Calculated properties

## lanthanum chromium oxide (LaCrO3) (space group R-3c), +1.5% equibiaxial strain in (10-10)
CHGNet 0.3.0 (machine-learned potential) results
energy relative to the unstrained cell: 0.564 meV/atom
mean in-plane stress, positive in tension: 1.437 GPa

## Ga4AlAs2Sb3 (space group Imm2), +2% equibiaxial strain in (100)
DFT (PBEsol) results
energy relative to the unstrained cell: 7.467 meV/atom
mean in-plane stress, positive in tension: 2.337 GPa